intermetallic MnNiCu₂ (I4̄m2, No. 119), neutral Cu(Ni) defect, 32 atoms per supercell | DFT-r2SCAN | mean density of states in a window of roughly ±0.4 eV centred on EF 0.380 states/eV per atom | DOS spin polarization near EF -13.92 % | net magnetic moment of the simulation cell (spin only) 34.58 μ_B | highest spin moment of any atom 3.820 μ_B
Sc4InSeS2 (P2/m) | vdW-DF3-opt2 | mean density of states in a window of roughly ±0.4 eV centred on EF 0.518 states/eV per atom
intermetallic FeCo₅ (R32, No. 155), Ni(Fe) defect, 1 of 4 replaced | DFT-PBEsol | mean density of states in a window of roughly ±0.4 eV centred on EF 1.143 states/eV per atom | DOS spin polarization near EF -32.66 % | net magnetic moment of the simulation cell (spin only) 38.77 μ_B | highest spin moment of any atom 2.403 μ_B
tantalum germanide Ta₂Ge (I4/mcm, No. 140), Sn(Ge) defect, dopant: Sn, 12.5% | DFT-PBEsol | mean density of states in a window of roughly ±0.4 eV centred on EF 0.614 states/eV per atom